Calculated properties

Ti5P3O (P6_3/mcm, #193)
functional: r²SCAN
formation energy: -1.62 eV/atom